antifluorite rubidium oxide was studied in r²SCAN, where its incompressibility equals 28 GPa. Within r²SCAN, rhombohedral Pd$_4$Zn (R$\bar{3}$m) is found to have an incompressibility of 171 GPa.